Computed values

We ran r2SCAN+SOC on Al₃B₃Sb₄As₂ [No. 156] (-0.8% biaxial strain in the (0001) plane) and found that its DOS within ~0.4 eV of E_F is 0.089 states/eV per atom, its E(ε) − E(0) is 1.451 meV per atom and its average in-plane normal stress (+ tensile, − compressive) is -1.324 GPa. When cadmoselite (cadmium selenide) (+1.2% uniaxial strain along [1-100]) is calculated with DFT-HSE06, the mean transverse strain ε_trans is -0.414 %. When tetragonal scheelite BiVO4 [I41/a] is calculated with DFT-HSE06, the computed band gap E_g is 3.39 eV. We ran r2SCAN+D3(BJ) on GaAlTe₂ [No. 187] and found that its K_0 is 25 GPa. When Mo₃WTe₈ [No. 44] (-1.6% uniaxial strain along [100]) is calculated with rev-vdW-DF2 (remark: doubtful), the orientationally averaged effective hole mass (harmonic average) is 0.657 m_0. We ran MACE-MPA-0 (machine-learned potential) on Sr₆In₂O [No. 225] and found that its shear modulus (VRH average) is 15.28 GPa, its Young's modulus (Voigt–Reuss–Hill average) is 38.01 GPa, its C11 is 37.03 GPa, its C12 is 18.59 GPa, its C44 is 21.43 GPa and its isotropic Poisson ratio (VRH) is 0.244. We ran BEEF-vdW on YReNi₄ [No. 216] and found that its net magnetization is 0.66 Bohr magnetons per atom. When C12H28NiP2Se4 [P21/c] is calculated with DFT (LDA), the computed minimum vertical band gap is 0.784 eV. We ran r2SCAN+SOC on Ga₂Sn₄BiAs [No. 39] and found that its DOS within ~0.4 eV of E_F is 0.122 states/eV per atom. When TiNi5Cu2 [I4/mmm] (-0.8% biaxial strain in the (001) plane) is calculated with DFT-HSE06, the computed band gap E_g is 0.00 eV. We ran DFT-PBEsol on ZnAc₂O₄ [No. 139] and found that its formation energy per atom is -2.84 eV atom⁻¹. When Y₂Fe₂In [No. 65] (+1.6% biaxial strain in the (010) plane, other dimensions held) is calculated with vdW-DF-cx, the computed band gap E_g is 0.00 eV.